At the GGA-PBEsol level, tetragonal SrGa6 (101) in P4/nbm (11.9 Å slab) (remark: doubtful: the cells may differ in a second way, such as a distortion that only some of them made, so their differences needn't come from the stated change) shows a surface energy of 0.76 J/m².
At the GGA-PBEsol level, a neutral Zn-on-Cd antisite (site 2 of 3) in Cd3Zn5Se8 in Pmm2 (32-atom cell) shows a theoretical widest gap near the Fermi level of 0.839 eV and a theoretical gap between filled and empty levels of 0.839 eV.
According to LDA, the (10-10) surface of PtNi3 in R-3m (6.0 Å film) (remark: doubtful: it includes the strain energy of another functional's geometry) has a surface energy of 2.71 J/m².
At the optPBE-vdW level, a neutral La interstitial (La(i)) in tetragonal La2Ni4InGa3 in P-4m2 (calculated in a cell of 30 atoms) shows a density of states within about 0.4 eV of the Fermi level of 0.625 states/eV per atom.
According to PET-OMat-S (machine-learned potential), monoclinic Ag3Br5 in C2/m has a volume of 31.0 Å³ per atom.
According to HSEsol, triclinic Cu3Ag3O2 in P1 (remark: doubtful: it includes the strain energy of another functional's geometry) has an energy of mixing from Ag3O and Cu3O in the P-31m structure of 22.03 meV/atom.
At the SevenNet-0 (machine-learned potential) level, a neutral missing Co atom (v(Co)) in tetragonal CaCo4P2 in P42/mnm (supercell size: 28 atoms, reference: pure elements) shows a formation energy of 1.04 eV.
At the HSE06 level, Bi substituting for Sb (Bi(Sb)) (site 1 of 2) in monoclinic ordered AlAs0.6Sb0.4 in Cm (1/6 substitution) (remark: doubtful: it includes the strain energy of another functional's geometry) shows a substitution energy of 0.61 eV.